We ran DD-r²SCANH on tetragonal K2MgGeO4 [I-4, no. 82] and found that its calculated smallest direct gap is 7.658 eV. When trigonal ordered Mg0.5Cd0.5S0.5Se0.5 [P3m1, no. 156] is calculated with GW (G0W0@PBE), the calculated smallest direct gap is 2.886 eV. We ran r2SCAN meta-GGA on orthorhombic CsBrF2 [Pnnm, no. 58] (+0.5% biaxial strain in the (010) plane) and found that its calculated smallest direct gap is 4.020 eV. We ran HSE06 hybrid DFT on SrWO4 [R-3m] and found that its calculated smallest direct gap is 3.669 eV.